{"formula": "amorphous InGaZnO4 (cooled at 270 K/ps)", "case": "O atom (bonded to 2 Ga and 1 Zn; to 1 In, 1 Ga and 1 Zn without the defect; 3.95 Å from the defect) at an O vacancy holding one H (charge -1; as H on metal; the missing O was bonded to 1 In, 1 Ga and 2 Zn; nearest metals Zn at 1.8 Å, In at 2.0 Å, Ga at 2.2 Å, Zn at 2.3 Å and In at 3.4 Å)", "xc": "DFT-r2SCAN", "remark": "such values missed their lab check; a learned potential made the glass; it may ionize in a larger cell; metals trap two of the electrons, and in HSE06 such forms are almost never as stable as charge +1; includes a lasting rearrangement of the glass", "quadrupole coupling C_Q of ¹⁷O [MHz]": 5.18, "field-gradient asymmetry η": 0.53}
{"formula": "a-In–Ga–Zn–O with cation ratio In:Ga:Zn = 1:1:2", "case": "O atom (bonded to 2 In and 1 Ga; 3.36 Å from the defect) at interstitial H (charge -1; as H on metal; nearest metals Zn at 1.5 Å, In at 2.0 Å, In at 3.3 Å, Zn at 3.6 Å and In at 3.7 Å)", "xc": "LAK on r2SCAN geometries", "remark": "such values missed their lab check; a learned potential made the glass; usually not the lowest form at this charge; includes a lasting rearrangement of the glass", "quadrupole coupling C_Q of ¹⁷O [MHz]": 4.21}